Simulation summary

Task: estimate the PET-OMat-S (machine-learned potential) result for C3 W2 (Cmcm).
Answer: E_f 0.84 eV per atom

Q: What does rSCAN give for cubic perovskite BaNbO₃ (Pm3̄m) (remark: doubtful: it includes the strain energy of another functional's geometry)?
A: The E_f is -3.17 eV per atom.

Task: estimate the LDA result for Hf4AgHgN2 (P-3m1) (2 + 2 superlattice).
Answer: E_f -1.41 eV per atom

Q: What does r2SCAN give for Cd1 Hg1 Mg4 S2 Se1 Te3 (Cm) (1 + 1 superlattice)?
A: The E_f is -1.00 eV per atom.

Task: estimate the GAM result for Ba1 O1 Sr1 Te1 (P4/nmm) (1 + 1 superlattice).
Answer: E_f -1.89 eV per atom

Task: estimate the LAK result for molybdenum monoarsenide (MoAs) (I4₁md).
Answer: E_f -0.17 eV per atom

Task: estimate the PBEsol result for Hg1 In4 S1 Se1 Te1 (Pm) (2 + 2 superlattice).
Answer: E_f -0.29 eV per atom

Q: What does rVV10 give for As1 O6 Sb1 U1 (C2/m) (2 + 2 superlattice)?
A: The E_f is -2.21 eV per atom.

Q: What does MS-B86bl give for Co3 Fe3 Pt2 (Pmm2) (1 + 1 superlattice) (remark: doubtful: it includes the strain energy of another functional's geometry)?
A: The E_f is -0.09 eV per atom.

Task: estimate the r2SCAN result for Au1 Cd1 Ti2 (Pmm2) (3 + 3 superlattice).
Answer: E_f -0.25 eV per atom

Q: What does PET-OMat-S (machine-learned potential) give for HfZrIn6 (P4/nmm) (2 + 2 superlattice)?
A: The E_f is -0.15 eV per atom.

Q: What does vdW-DF3-opt1 give for Ag4 Ge3 Sr2 Zn1 (P4̄m2) (remark: doubtful: it includes the strain energy of another functional's geometry)?
A: The E_f is -0.31 eV per atom.

Q: What does vdW-DF3-opt1 give for Hf1 S1 Se2 Ta1 Te1 (Pm) (1 + 1 superlattice) (remark: doubtful: it includes the strain energy of another functional's geometry)?
A: The E_f is -1.01 eV per atom.

Q: What does PBEsol give for Ga2 Ni1 Pt1 Zr8 (P422)?
A: The E_f is -0.52 eV per atom.

In the lab, GeS2 (phase not stated) shows a formation enthalpy of -125.4 kJ/mol, or -0.4332 eV/atom (298 K).
Q: What does PET-OMat-S (machine-learned potential) give for GeS2 (I-42d)?
A: The E_f is -0.33 eV per atom.

Q: What does SevenNet-0 (machine-learned potential) give for C1 Cu1 In1 Tb1 Y1 (Pmm2) (2 + 2 superlattice)?
A: The E_f is -0.28 eV per atom.